Computed values

Calculations on the AlP(110)/HfSiO₄(101) interface with r2SCAN+rVV10 yield a separation work of 0.987 J/m2, a shortest nearest-neighbour distance across the interface of 1.78 Å and an interface dipole potential step ΔV of 2.17 eV. With r²SCAN, we obtain for Zr3AlC2 MAX phase (P63/mmc) a D_calc of 5.61 g/cm^3, a ΔE vs. competing phases of 18 meV per atom, an atomization energy per atom of 6.84 eV/atom and a N(EF) of 0.26 per eV per atom. Experimentally, it has a density of 5.77 g/cm³ (theoretical density from lattice parameters). Calculations on the TiSi₂(010) (Fddd)/BaGeO₃(001) interface with r2SCAN+rVV10 yield a shortest nearest-neighbour distance across the interface of 1.83 Å and an interface dipole potential step ΔV of 2.55 eV. With r2SCAN+rVV10, we obtain for the Pb(100)/SnO(001) interface a shortest nearest-neighbour distance across the interface of 3.20 Å and an interface dipole potential step ΔV of -0.170 eV. Calculations on the WSi₂N₄/MoSe₂ vdW heterojunction with r2SCAN+rVV10 with HSE06 band edges (remark: this method failed a lab check: barrier for holes) yield a VBM of the bottom layer relative to the top layer of 0.104 eV. With r2SCAN+rVV10, we obtain for the ZrGe₂(021)/Sb₂Te₃(0001) interface (remark: this method failed a lab check: work of separation) a separation work of 0.451 J/m2. With r2SCAN+rVV10 with HSE06 band edges, we obtain for a FePt(101) contact to monoclinic ZrO₂(110) (remark: this method failed a lab check: a barrier's change between two metals on one substrate) an electron injection barrier of 1.88 eV and a hole injection barrier of 3.32 eV. Calculations on Mo0.75W0.25Te2 on ZrNCl with r2SCAN+rVV10 yield an adhesion energy of 14.0 meV/Å^2, an interlayer distance of 3.59 Å and a potential step due to the interface dipole of 0.106 eV. With r2SCAN+rVV10 with HSE06 band edges, we obtain for CsGeI₃(112̄0)/Lu₂O₃(110) a VBM of the film relative to the substrate of 2.99 eV and a CBM of the film relative to the substrate of -1.66 eV. With r2SCAN+rVV10 with HSE06 band edges, we obtain for K₂O(111)/WSe₂(0001) a VBM of the film relative to the substrate of 0.460 eV and a CBM of the film relative to the substrate of 2.26 eV. Calculations on Pnma YF3(101) on R-3m KHoS2(0001) with r2SCAN+rVV10 with HSE06 band edges (remark: 4f levels left out) yield a VBM of the film relative to the substrate of -4.90 eV and a CBM of the film relative to the substrate of 2.23 eV. With r2SCAN+rVV10 with HSE06 band edges, we obtain for a VH₂(111) contact to GaAs(111)B (remark: this method failed a lab check: a barrier's change between two metals on one substrate) an electron injection barrier of 1.10 eV and a hole injection barrier of 0.207 eV. Calculations on the tetragonal HfO₂(001)/TeO₃(011̄2) interface with r2SCAN+rVV10 yield a separation work of 2.78 J/m2, a shortest nearest-neighbour distance across the interface of 1.90 Å and an interface dipole potential step ΔV of -0.948 eV. Calculations on the TiSi₂(001) (Fddd)/Ta₂O₅(100) interface with r2SCAN+rVV10 yield a shortest nearest-neighbour distance across the interface of 1.79 Å and an interface dipole potential step ΔV of -1.25 eV. Calculations on an YSb(100) contact to GeSe(100) with r2SCAN+rVV10 with HSE06 band edges (remark: this method failed a lab check: a barrier's change between two metals on one substrate) yield an electron injection barrier of 0.816 eV and a hole injection barrier of 0.516 eV. Calculations on InGaSb₂(112) [zincblende (110)]/Y₂O₃(110) with r2SCAN+rVV10 with HSE06 band edges yield a VBM of the film relative to the substrate of 3.11 eV and a CBM of the film relative to the substrate of -2.46 eV.